Simulation summary

At the MACE-MPA-0 (machine-learned potential) level, YPt2Ge (space group Pnma) shows an average volume per atom of 18.5 Å³/atom. At the DD-PBE0 level, Nb_Ta in silver tantalate (AgTaO3) (space group R-3c, no. 167) (1 in 8) shows a computed maximum gap around the Fermi energy of 2.953 eV and a computed gap between the highest occupied and lowest unoccupied levels of 2.953 eV. At the PBEsol level, the (110) surface of Mo8Ru (space group I4/mmm) (13.2 Å film) (remark: doubtful) shows a D(E) averaged from about 0.2 eV below to about 0.2 eV above EF of 1.040 states/eV per atom. At the r2SCAN level, Cd substituting for In (site 6 of 6) in In3P2Sb (space group Cm) (1 in 18) shows a computed gap between the highest occupied and lowest unoccupied levels of 0.000 eV. At the GW (G0W0 from r2SCAN) level, a nanosheet of ZrSnS4 (space group Pmc21, no. 26) (2 layers) shows a computed band gap Eg of 1.66 eV. At the PBEsol level, Mn3Sn (space group P63/mmc, no. 194) shows a lattice parameter along the a axis of 5.369 Å, a unit-cell edge length c of 4.255 Å, a D_calc of 8.866 g/cm^3, a mean nearest-neighbor separation of 2.501 Å and a shortest interatomic distance d_min of 2.439 Å. At the PBEsol level, Rb2NiS2 (space group Immm, no. 71) shows a polycrystalline shear modulus in the Voigt-Reuss-Hill approximation of 17.71 GPa, an E_VRH of 45.95 GPa and a Poisson's ratio (Voigt–Reuss–Hill average) of 0.297. According to HSE03+SOC, the (10-10) surface plane of CaTaN2 (space group R-3m, no. 166) (4.5 Å film) has a D(E) averaged from about 0.2 eV below to about 0.2 eV above EF of 0.272 states/eV per atom. According to HSEsol+SOC, Ni6CuAl5 (space group C2/m, no. 12) has a D(E) averaged from about 0.4 eV below to about 0.4 eV above EF of 0.372 states/eV per atom. According to PBEsol, V_Ga^{0} (site 2 of 2) in Zn3Ga2Ge3N8 (space group P-4, no. 81) (32-atom cell, from the pure elements) (remark: doubtful) has an energy of formation of 6.65 eV. According to r2SCAN+D3(BJ)-ATM+SOC, La2Ag2O5 (space group C2/m, no. 12) has a D(E) averaged from about 0.4 eV below to about 0.4 eV above EF of 0.213 states/eV per atom. At the r2SCAN level, Au_Mg in Mg2VO4 (space group Fd-3m, no. 227) (1 in 8) shows a D(E) averaged from about 0.4 eV below to about 0.4 eV above EF of 0.204 states/eV per atom, a spin polarisation of the electronic states near the Fermi level of 99.89 %, a total magnetization of the cell of 3 μ_B and a largest single-site spin moment (m_max) of 0.660 μ_B. According to TASK, Ir_Ru (site 2 of 3) in Ca2Ru3O8 (space group P1, no. 1) (1 in 6) has a total magnetization of the cell of 7 μ_B and a largest single-site spin moment (m_max) of 1.693 μ_B. At the vdW-DF-cx level, a neutral Mg vacancy (site 1 of 4) in Mg7NiO8 (space group P4/mmm) (32-atom cell) shows a total magnetization of the cell of 0.068 μ_B and a largest single-site spin moment (m_max) of 0.080 μ_B. At the r2SCAN level, a neutral Ne interstitial in Y2Zn3Ge (space group Fmmm) (36-atom cell, from the pure elements) shows an energy of formation of 2.74 eV. At the HISS level, the (100) surface of Ba2AuSe (space group Cmcm) (11.3 Å film) (remark: doubtful: it includes the strain energy of another functional's geometry) shows an E_surf of 0.58 J/m^2.